Simulation summary

| compound | symmetry | system | method | remark | top optical phonon [cm⁻¹] |
|---|---|---|---|---|---|
| orthorhombic barium tin zinc antimonide (BaSnZnSb2) | Cmc21, #36 | at 1 GPa | PET-OMAD-S (machine-learned potential) | without LO-TO splitting | 153 |